Computed values

At the GGA-PBEsol level, a neutral aluminum vacancy defect (site 2 of 2) in TaTiAl6 (space group P-6m2) (24 atoms per supercell, pure elements as reference) shows an energy of formation of 1.22 eV.

According to MACE-MPA-0 (machine-learned potential), a neutral Si vacancy in orthorhombic MgSiN2 (space group Pna21) (32-atom cell, from the pure elements) has an energy of formation of 12.00 eV.